Within r²SCAN, tetragonal ScPt₅Si in P4/mmm is found to have a formation energy of -1.02 eV atom⁻¹.

Within r²SCAN, Be3Ge2SiAs6 in Fdd2 is found to have a density of 4.61 g cm⁻³, an energy above the lowest-energy combination of other phases of 1 meV atom⁻¹ and an atomisation energy per atom of 3.68 eV atom⁻¹.

Within r²SCAN, tetragonal Rh₄Pd₄Zn₆Te in I4mm is found to have a V/N of 14.7 Å³/atom.

Within GGA-PBEsol, orthorhombic VCoB in Pnma is found to have a total magnetic moment per atom of 0.00 Bohr magnetons per atom.

Ag3CdO4 in Pm-3n was studied in r²SCAN, where its theoretical band gap Eg equals 0.00 eV.

Within HSE, Ba5Ru2O9I2 in P63mc is found to have a theoretical smallest direct gap of 2.56 eV.

Within r²SCAN, BaLaSiN3 in Cmce is found to have a formation energy of -1.45 eV atom⁻¹.

orthorhombic Bi₂ZnV₂O₉ in Cmc2₁ was studied in HSE, where its theoretical smallest direct gap equals 2.35 eV and its theoretical band gap including spin-orbit coupling equals 1.91 eV.